Calculated properties

KCu2NbSe4 (Ama2) was studied in HSE, where its calculated smallest direct band-gap energy E_g,dir equals 2.25 eV.